Calculated properties

Crystal, Space group, System, Method, Remark, E_vac − E_F [eV]
Pb2SnSTe2, P-3m1, "(11-20)-oriented surface, 6.6 Å thin film", PBEsol, -, 4.2
Co5NiGa6, Cmmm, "(010)-oriented surface, 12.0 Å thin film", HISS, doubtful, 4.6
BaRu2As2, -, "(101) film, about 8 Å thick (on the ordered crystal's own axes), with Bi for the outermost As", PBEsol, -, 4.2
Rh4PdAl5, P4/mmm, "(110)-oriented surface, 8.3 Å thin film", SG4, -, 4.8
HfRhPtIn, -, "(100) film, ca. 8 Å thick, outermost indium exchanged for thallium", r²SCAN, -, 4.2
VNiGa, P-6m2, "(11-20)-oriented surface, 10.1 Å thin film", HSE03, -, 4.7
ZrAu2Al2, -, "(100) film, ca. 8 Å thick, outermost aluminum exchanged for gallium", r²SCAN, "doubtful: the cells may differ in a second way, such as a distortion that only some of them made, so their differences needn't come from the stated change", 4.3
Np2Rh2In, P4/mbm, "(100)-oriented surface, 3.7 Å thin film", HSE06, -, 2.9
Ti2CoPd, P4/mmm, "(110)-oriented surface, 7.9 Å thin film", r²SCAN, doubtful, 4.1
TaW3, -, "(010) film, about 9 Å thick ({110} on the underlying cubic axes), with Mo for the outermost Ta", PBEsol, -, 4.8
Mg2Lu Laves phase, -, "(10-10)-oriented surface, 15.4 Å thin film", MS-B86bl, -, 3.3
Zr3SiN, Cmcm, "(100)-oriented surface, 5.1 Å thin film", r²SCAN, -, 3.3